We ran r2SCAN+rVV10 on a freestanding (-111)-oriented monoclinic HfO2 (P21/c) thin film with a thickness of 5 cation layers (each face with 4 O exchanged for NH per 44 Å²) (remark: not checked against measurements; sensitive to the arrangement of H) and found that its change in ionization potential relative to the bare film (from the bulk VBM, averaged over both surfaces) is -2.38 eV.
We ran one-shot HSE06 on r2SCAN+rVV10 orbitals and geometries on a free-standing (101) film of 8 cation layers cut from polar orthorhombic (Pca21) Hf0.5Zr0.5O2 (polar axis c, Hf and Zr in alternate planes, with 3 × (O replaced by NH) on each face per 37 Å² cell) (remark: not checked against measurements; the bare film is only metastable; it may have no barrier to the lower form; sensitive to the arrangement of H; only metastable) and found that its change in ionization potential relative to the bare film (from the bulk VBM, averaged over both surfaces) is -0.84 eV.
When a free-standing (110) film of 4 cation layers cut from α-PbO2-type (Pbcn) TiO2 (indexed on a 4.5 × 5.5 × 4.9 Å cell, with 2 H2O taken up on each face per 35 Å² cell) is calculated with one-shot HSE06 on r2SCAN+rVV10 orbitals and geometries (remark: not checked against measurements; sensitive to the arrangement of H), the change in ionization potential relative to the bare film (from the bulk VBM, averaged over both surfaces) is 0.33 eV.
When a free-standing ZrO2 slab (parent phase: tetragonal P42/nmc, orientation: (001), cation layers: 6) (Miller indices referred to a 3.6 × 3.6 × 5.2 Å cell, 2 NH3 adsorbed per 26 Å² surface cell on each side) is calculated with HSE06 on r2SCAN+rVV10 geometries (remark: not checked against measurements; the bare film is only metastable; it may have no barrier to the lower form; sensitive to the arrangement of H; only metastable), the change in ionization potential relative to the bare film (from the bulk VBM, averaged over both surfaces) is -3.70 eV.